DFT results

r2SCAN+U+rVV10 gives rhombohedral Cs3Cr2I9 (R-3c) a ΔE_f of -1.11 eV/atom.
r2SCAN+rVV10 gives Rb5O2I (Cmcm) a ΔE_f of -1.23 eV/atom.
r²SCAN gives hexagonal Ti4CuInN2 (P-6m2) a ΔE_f of -1.09 eV/atom.
r²SCAN gives Sm2Co7B3 (P6/mmm) a ΔE_f of -0.27 eV/atom.
r²SCAN predicts that monoclinic Ag6Au2Se3S (C2) has a ΔE_f of -0.14 eV/atom.
r2SCAN+U gives triclinic Tl2AgCuF8 (P-1) a ΔE_f of -1.79 eV/atom.
r²SCAN predicts that La2Cu5Al12 (R-3m) has a ΔE_f of -0.31 eV/atom.
r²SCAN predicts that trigonal LaScCu2Sn2 (P-3m1) has a ΔE_f of -0.63 eV/atom.